Compound; System; Method; Remark; Ns↑ − Ns↓ in the atom's PAW sphere [electrons]; p component of the local spin magnetization in the PAW sphere [electrons]; Local d spin magnetization in the PAW sphere [electrons]
InGaZnO4 with an amorphous structure; "Zn atom (neighbours O at 1.89, 1.91 and 2.05 Å; H at 1.82 Å; nearest metal Zn at 3.17 Å; 1.82 Å from the defect) at an O vacancy with one H 2.7 Å away (charge 0; as H on metal; the missing O was bonded to 1 In, 1 Ga and 1 Zn; the metals nearest to the vacant site are In at 2.0 Å, Zn at 2.1 Å, Zn at 2.3 Å, Zn at 3.1 Å and In at 3.2 Å)"; HSE06 on r2SCAN geometries; "a learned potential made the glass; the structure isn't a minimum in HSE06; it may ionize in a larger cell; this form is never the stable one in HSE06"; 0.003; 0.010; 0.003